{"compound": "TiCoAl2", "space_group": "P4/mmm", "method": "hybrid DFT (HSE06)", "N(E) within ~0.2 eV of E_F [states/eV per atom]": 0.461, "avg. Fermi velocity v_F [10⁵ m/s]": 4.648}
{"compound": "CaAg2Sn", "space_group": "P4/mmm", "method": "vdW-DF3-opt2", "N(E) within ~0.2 eV of E_F [states/eV per atom]": 0.428}
{"compound": "Ta3Ru", "space_group": "Immm", "method": "DFT (PBEsol)", "N(E) within ~0.2 eV of E_F [states/eV per atom]": 0.549, "avg. Fermi velocity v_F [10⁵ m/s]": 5.125}
{"compound": "Ir3Ga2Al", "space_group": "P4/mmm", "system": "+1.5% biaxial strain in the (001) plane", "method": "hybrid DFT (HSE06)", "remark": "doubtful: the average over energy may be far from the value at the Fermi level itself, and can even change the other way", "N(E) within ~0.2 eV of E_F [states/eV per atom]": 0.258}
{"compound": "Ni3Ge", "space_group": "P63/mmc", "method": "DFT (r2SCAN)", "N(E) within ~0.2 eV of E_F [states/eV per atom]": 0.665}
{"compound": "LaPtTe", "space_group": "P-6m2", "method": "HSE12", "N(E) within ~0.2 eV of E_F [states/eV per atom]": 0.552, "avg. Fermi velocity v_F [10⁵ m/s]": 4.701, "Hill shear modulus [GPa]": 45.36, "polycrystalline Young's modulus (Hill) [GPa]": 117.4, "C11 [GPa]": 188.2, "C12 [GPa]": 97.68}
{"compound": "α-NiS", "method": "hybrid DFT (HSE06)", "N(E) within ~0.2 eV of E_F [states/eV per atom]": 0.487}
{"compound": "Sb3Se2", "space_group": "R-3m", "method": "DFT (PBEsol)", "N(E) within ~0.2 eV of E_F [states/eV per atom]": 0.608}